First-principles data

1. Mn<sub>2</sub>WO<sub>7</sub> (P-1, No. 2): r²SCAN+U+rVV10 density 6.72 g/cm³, energy above competing phases 54 meV/atom
2. BaCo<sub>4</sub>N<sub>2</sub> (P-1, No. 2): r2SCAN density 6.68 g/cm³, energy above competing phases 53 meV/atom, cohesive energy 4.60 eV/atom, states at Fermi level 0.57 per eV per atom
3. GeMoO<sub>5</sub> (P-1, No. 2): r²SCAN+rVV10 density 5.70 g/cm³, energy above competing phases 61 meV/atom, cohesive energy 5.42 eV/atom
4. NaPmO<sub>2</sub> (R-3m, No. 166): r2SCAN density 5.52 g/cm³